DFT results

Crystal & Space group & System & Theory & Remark & Result \\
\hline
trigonal ordered In$_{0.125}$Ga$_{0.125}$Al$_{0.75}$N & P3m1 & - & GGA-PBEsol & doubtful & mean electronic relative permittivity 5.166; long-wavelength refractive index (mean over directions) 2.273 \\
cubic CuTi$_3$ & Pm-3n & - & r²SCAN & - & lattice constant a 4.971 Å \\
tetragonal NiSrSi$_3$ & I4mm & substitutional Ge on the Si site (GeSi) (5-fold site), 1 of 27 replaced & GGA-PBEsol & - & substitution energy 0.0 eV \\
Sr2IrZn7 & P-4m2 & neutral Zn vacancy (site 3 of 5), 30-atom cell & SG4 & - & density of states within about 0.4 eV of the Fermi level 0.504 states/eV per atom \\
NiCu2Sn2Sb2 & Cm & - & PET-OMat-S (machine-learned potential) & doubtful: the cell and its end members may not have kept one structure & energy of mixing from NiCu2Sn4 and NiCu2Sb4 in the R-3m structure 2.017 meV/atom \\
monoclinic ordered Ge$_{0.375}$Sn$_{0.375}$Si$_{0.25}$ & Cm & - & r²SCAN+rVV10 & doubtful: it includes the strain energy of another functional's geometry & formation energy 0.1 eV per atom \\
Ti3WSi8 & C222 & neutral Si vacancy (next to 5 Si, 4 Ti and 1 W), 24-atom cell & revTPSS & - & density of states within about 0.4 eV of the Fermi level 0.379 states/eV per atom \\
Sc2O & - & (101) film, about 12 Å thick, with La for the outermost Sc & HISS+SOC & - & work function 2.6 eV \\
orthorhombic RhW & Pmma & (100) surface plane, 11.0 Å thick & PET-MAD-S 1.6 (machine-learned potential) & - & surface energy 2.8 J/m² \\
Sc7Ga5Ge6O30 & P1 & - & OFR2 & doubtful: it includes the strain energy of another functional's geometry & formation energy -2.5 eV per atom \\
orthorhombic Cu$_5$Au$_6$ & Immm & substitutional Ag on the Au site (AgAu) (next to 5 Au and 6 Cu), 1 of 18 replaced & LDA & doubtful: it includes the strain energy of another functional's geometry & substitution energy 0.0 eV \\
monoclinic Pt$_4$Ca$_3$Si$_2$ & C2/m & (010) surface plane, 6.4 Å thick & HSE06 & - & work function 3.2 eV \\
tetragonal Al$_2$BAs$_3$ & I-4m2 & - & LDA & - & calculated band gap 0.7 eV \\
rhombohedral NiBa$_3$O$_4$ & R-3c & substitutional La on the Ba site (LaBa), 1 of 12 replaced & MN15 & - & calculated gap between filled and empty levels 3.584 eV; net spin moment of the cell 7 μB; largest spin moment on one atom 1.476 μB \\
Hf2Si & I4/mcm & - & r²SCAN+SOC & - & density of states within about 0.2 eV of the Fermi level 0.343 states/eV per atom \\
Ge8SiC & Imm2 & Al substituting for Si, 1 in 5 & r²SCAN+rVV10 & doubtful: it includes the strain energy of another functional's geometry & substitution energy 0.3 eV \\
YTi3Pd12 & P4/mmm & neutral Ti vacancy (site 2 of 2), 32-atom cell, from the pure elements & TM & doubtful: it includes the strain energy of another functional's geometry & formation energy 4.4 eV \\
Sc6InS4 & P21/m & neutral In interstitial, 44-atom cell & r²SCAN+D3(BJ) & - & density of states within about 0.4 eV of the Fermi level 0.555 states/eV per atom \\
zircon (ZrSiO$_4$) & - & substitutional Rh on the Si site (RhSi), dopant: Rh, 12.5% & rSCAN & - & net spin moment of the cell 1 μB; largest spin moment on one atom 0.604 μB \\
W2MoVTe8 & P3m1 & neutral W vacancy (site 1 of 2), 36-atom cell & r²SCAN+rVV10 & - & mean outward shift of the defect site's first shell of neighbours -0.042 Å; largest shift of a host atom 0.045 Å \\
cubic TaAu$_3$Se$_4$ & P-43m & - & WC & doubtful: it includes the strain energy of another functional's geometry & formation energy -0.3 eV per atom \\
mcbirneyite (copper(II) orthovanadate) & - & substitutional Fe on the vanadium site (Fe$_\text{V}$), 1 of 4 replaced & SCAN+rVV10 & doubtful: it includes the strain energy of another functional's geometry & substitution energy 5.9 eV \\
NbCoP & Pnma & (010) surface, 3.6 Å film & HSE06 & - & calculated band gap 0.0 eV \\
tetragonal ordered TiPdNiIn$_{0.5}$Al$_{0.5}$ & P-4m2 & substitutional Li on the Pd site (LiPd), 1 of 8 replaced & MACE-MPA-0 (machine-learned potential) & - & substitution energy 1.1 eV \\
Rh4MnNiSe12 & P-1 & - & r²SCAN & - & calculated band gap 0.0 eV \\
orthorhombic Pd$_2$Se$_3$ & Cmcm & sheet, 3-layer stack & revTPSS & - & electron affinity 4.4 eV \\
monoclinic ordered In$_{0.5}$Ga$_{0.125}$Al$_{0.375}$Sb & Cm & substitutional Ge on the Al site (GeAl) (site 3 of 3), dopant: Ge, 16.7% & HSE06 & - & calculated widest gap near the Fermi level 0.428 eV; calculated gap between filled and empty levels 0.000 eV \\
orthorhombic Cu$_4$La$_3$P$_4$ & Immm & neutral Cu vacancy (VCu) (4-fold site), 33-atom supercell, elemental reference states & GGA-PBEsol & - & formation energy 0.3 eV \\
hexagonal CuPt$_3$Sc$_3$Ge$_2$ & P-62m & - & vdW-DF2 & doubtful: it includes the strain energy of another functional's geometry & formation energy -0.8 eV per atom \\
trigonal BiSF & P3m1 & sheet, 2-layer stack & r²SCAN+D3(BJ) & doubtful & ionization energy 7.3 eV \\
Ag2HgSe2 & C2/m & - & RS-DDH & - & calculated widest gap near the Fermi level 1.489 eV; calculated gap between filled and empty levels 1.489 eV \\
tetragonal CuZr$_4$Mg & P4/mmm & (110) surface plane, 8.8 Å thick & r²SCAN & - & work function 3.5 eV \\